InSb (indium antimonide), (110) surface plane, 13.8 Å thick by r²SCAN → average nearest-neighbor distance 2.827 Å, slab thickness between the outermost nuclei 12.18 Å, closest atom–atom distance 2.812 Å
Al5P2As2Sb (Imm2), (010) surface, 8.1 Å film by r²SCAN → average nearest-neighbor distance 2.408 Å, slab thickness between the outermost nuclei 6.911 Å, closest atom–atom distance 2.328 Å
ordered Cd₀.₇₅Zn₀.₂₅O (No. 12), (010) surface plane, 8.2 Å thick by GGA-PBE → average nearest-neighbor distance 2.151 Å, slab thickness between the outermost nuclei 6.617 Å, closest atom–atom distance 1.910 Å
Sn₅Sb (tin antimonide) (No. 8), (010) surface plane, 9.1 Å thick by GGA-PBE → average nearest-neighbor distance 3.028 Å, slab thickness between the outermost nuclei 6.300 Å, closest atom–atom distance 3.002 Å
CaC2-type lanthanum dicarbide, (001) surface plane, 9.8 Å thick by GGA-PBEsol → average nearest-neighbor distance 1.708 Å, slab thickness between the outermost nuclei 7.784 Å, closest atom–atom distance 1.288 Å
ordered GeS₀.₂Te₀.₈ (No. 8), (010) surface plane, 4.1 Å thick by GGA-PBEsol → average nearest-neighbor distance 2.653 Å, slab thickness between the outermost nuclei 2.391 Å, closest atom–atom distance 2.397 Å
Zn6SSe5 (Cm), (010) surface, 12.1 Å film by GGA-PBE → average nearest-neighbor distance 2.405 Å, slab thickness between the outermost nuclei 10.42 Å, closest atom–atom distance 2.321 Å
alpha-titanium, (0001) surface plane, 13.7 Å thick by GGA-PBEsol → average nearest-neighbor distance 2.753 Å, slab thickness between the outermost nuclei 11.27 Å, closest atom–atom distance 2.719 Å
alpha-quartz silica (No. 154), (0001) surface plane, 10.9 Å thick by GGA-PBEsol → average nearest-neighbor distance 1.599 Å, slab thickness between the outermost nuclei 10.00 Å, closest atom–atom distance 1.525 Å
ScInN2 (R-3m), (10-10) surface, 4.7 Å film by GGA-PBEsol → average nearest-neighbor distance 2.097 Å, slab thickness between the outermost nuclei 4.905 Å, closest atom–atom distance 1.986 Å
EuGe2 (P6/mmm), (11-20) surface, 11.0 Å film by GGA-PBE → average nearest-neighbor distance 2.750 Å, slab thickness between the outermost nuclei 8.737 Å, closest atom–atom distance 2.497 Å
WZ indium phosphide, (101̄0) surface plane, 14.6 Å thick by GGA-PBE → average nearest-neighbor distance 2.546 Å, slab thickness between the outermost nuclei 12.67 Å, closest atom–atom distance 2.471 Å
cristobalite-type boron arsenate (No. 82), (100) surface plane, 9.0 Å thick by GGA-PBEsol → average nearest-neighbor distance 1.511 Å, slab thickness between the outermost nuclei 8.207 Å, closest atom–atom distance 1.437 Å
Ru-Fe-Ni compound RuFe₂Ni (No. 123), (110) surface plane, 4.2 Å thick by GGA-PBE → average nearest-neighbor distance 2.449 Å, slab thickness between the outermost nuclei 2.336 Å, closest atom–atom distance 2.436 Å
ordered Hf₀.₅Zr₀.₅O₂ (No. 88), (110) surface plane, 7.1 Å thick by GGA-PBEsol → average nearest-neighbor distance 2.006 Å, slab thickness between the outermost nuclei 5.656 Å, closest atom–atom distance 1.985 Å
YScAlN3 (P3m1), (11-20) surface, 6.4 Å film by GGA-PBEsol → average nearest-neighbor distance 2.004 Å, slab thickness between the outermost nuclei 5.234 Å, closest atom–atom distance 1.858 Å
L10 NiFe, (101) surface plane, 6.1 Å thick by GGA-PBEsol → average nearest-neighbor distance 2.445 Å, slab thickness between the outermost nuclei 3.991 Å, closest atom–atom distance 2.441 Å
Ge2SSe (P21/m), sheet, 4 layers by rVV10 → average nearest-neighbor distance 2.515 Å, thickness between the outermost atoms 19.31 Å, average interlayer spacing 5.536 Å
GaAs (gallium arsenide), (110) surface plane, 10.2 Å thick by GGA-PBE → average nearest-neighbor distance 2.474 Å, slab thickness between the outermost nuclei 8.605 Å, closest atom–atom distance 2.455 Å
ordered Hg₀.₅Zn₀.₅O (No. 156), (112̄0) surface plane, 6.8 Å thick by GGA-PBE → average nearest-neighbor distance 1.950 Å, slab thickness between the outermost nuclei 5.545 Å, closest atom–atom distance 1.849 Å
BaTeS₂ (No. 113), (100) surface plane, 3.6 Å thick by r²SCAN → average nearest-neighbor distance 2.624 Å, slab thickness between the outermost nuclei 2.207 Å, closest atom–atom distance 2.465 Å
TaB (tantalum monoboride), thin film exposing the (110) face, around 11 angstroms thick, outermost tantalum swapped out for zirconium by GGA-PBE → average nearest-neighbor distance 2.290 Å, thickness between the outermost atoms 9.828 Å, first-neighbor distance from a substitutional site to the film's host atoms 2.296 Å
Si3N4, (0001) film, about 7 Å thick, with As for the outermost N by GGA-PBEsol → average nearest-neighbor distance 1.791 Å, thickness between the outermost atoms 8.249 Å, first-neighbor distance from a substitutional site to the film's host atoms 2.823 Å
Bi₂Te₂Se (No. 166), two-dimensional crystal, N = 2 layers by PBE+D3(BJ) → average nearest-neighbor distance 3.054 Å, thickness between the outermost atoms 17.21 Å, average interlayer spacing 9.966 Å
AlN, (10-10) film, about 14 Å thick, with Ga for the outermost Al by GGA-PBE → average nearest-neighbor distance 1.873 Å, thickness between the outermost atoms 11.73 Å, first-neighbor distance from a substitutional site to the film's host atoms 1.817 Å
Sb4S3Te3 (C2/m), (010) surface, 4.1 Å film by GGA-PBE → average nearest-neighbor distance 2.571 Å, slab thickness between the outermost nuclei 4.552 Å, closest atom–atom distance 2.434 Å
Zr₄C₃N (No. 166), (112̄0) surface plane, 5.0 Å thick by GGA-PBE → average nearest-neighbor distance 2.268 Å, slab thickness between the outermost nuclei 3.256 Å, closest atom–atom distance 2.243 Å
TiCrC₂ (titanium chromium carbide) (No. 166), (112̄0) surface plane, 4.4 Å thick by r²SCAN → average nearest-neighbor distance 1.977 Å, slab thickness between the outermost nuclei 3.063 Å, closest atom–atom distance 1.915 Å
ordered Hf₁.₅Ti₀.₅NbN₃ (No. 12), (100) surface plane, 6.7 Å thick by GGA-PBE → average nearest-neighbor distance 2.156 Å, slab thickness between the outermost nuclei 4.674 Å, closest atom–atom distance 2.062 Å
TaSiC₂ (No. 156), (112̄0) surface plane, 6.4 Å thick by GGA-PBE → average nearest-neighbor distance 1.901 Å, slab thickness between the outermost nuclei 4.973 Å, closest atom–atom distance 1.810 Å
ordered W₀.₈Mo₀.₂S₂ (No. 8), two-dimensional crystal, 1L by PBE+D3(BJ) → average nearest-neighbor distance 2.408 Å, thickness between the outermost atoms 3.153 Å, lattice parameter a 3.158 Å, b-axis length 27.36 Å
LiPN2 (I-42d), (110) surface, 9.7 Å film by GGA-PBE → average nearest-neighbor distance 1.719 Å, slab thickness between the outermost nuclei 8.782 Å, closest atom–atom distance 1.528 Å